Calculated properties

Formula & Space group & System & Functional & Remark & Result \\
\hline
monoclinic BiSe2 & C2/m & biaxial ε∥ = +1.5%, (001) plane & PET-MAD-S 1.6+D3(BJ) (machine-learned potential) & - & strain energy Es 3.495 meV/atom; average in-plane stress (tensile positive) 1.316 GPa \\
trigonal Ba3SrNb2O9 & P-3m1 & under uniaxial strain of -1.2% in the [11-20] direction & MACE-MPA-0 (machine-learned potential) & - & strain energy Es 1.010 meV/atom; σ (uniaxial, tension positive) -1.652 GPa \\
SrCu2O2 & I41/amd & -2% biaxial strain in the (100) plane & MACE-MPA-0 (machine-learned potential) & - & strain energy Es 6.409 meV/atom; average in-plane stress (tensile positive) -3.542 GPa \\
rhombohedral MgB2GeO6 & R-3 & [1-100], [0001] shear strain component = +1.5% & MACE-MPA-0 (machine-learned potential) & - & strain energy Es 0.446 meV/atom; shearing stress 1.054 GPa \\
rhombohedral BaCoZnAl & R3m & biaxial ε∥ = +4.5%, (11-20) plane & DFT-r2SCAN & doubtful & strain energy Es 28.58 meV/atom \\
orthorhombic Mg3MnO4 & Pmmm & biaxial ε∥ = -1.6%, (010) plane & rigid-ion Morse (force field) & - & strain energy Es 5.225 meV/atom; average in-plane stress (tensile positive) -5.509 GPa \\
triclinic C10H12N2O8S2 & P-1 & biaxial ε∥ = -2%, (001) plane & rVV10 & - & strain energy Es 0.488 meV/atom; average in-plane stress (tensile positive) -0.418 GPa \\
rhombohedral Rh2CoPtAl4 & R-3m & biaxial ε∥ = +1%, (0001) plane & DFT-HSE06 & doubtful & strain energy Es 3.062 meV/atom; average in-plane stress (tensile positive) 3.693 GPa \\
Sc2Nb2Fe2SiGe3 & Cm & +1.5% biaxial strain in the (100) plane & PET-MAD-S 1.6 (machine-learned potential) & - & strain energy Es 5.049 meV/atom; average in-plane stress (tensile positive) 3.334 GPa \\
Hg3SSe2 & P3m1 & -1% uniaxial strain along [0001] & MACE-MPA-0 (machine-learned potential) & - & strain energy Es 0.494 meV/atom; σ (uniaxial, tension positive) -0.528 GPa \\
orthorhombic Ba4Au2BiP & Pmmm & [001], [010] shear strain component = +2.25% & DFT-PBEsol & - & strain energy Es 0.949 meV/atom; shearing stress 0.438 GPa \\
monoclinic In2Ga2P3Sb & Cm & biaxial ε∥ = +3%, (010) plane & GFN1-xTB (tight binding) & - & strain energy Es 17.07 meV/atom; average in-plane stress (tensile positive) 3.518 GPa \\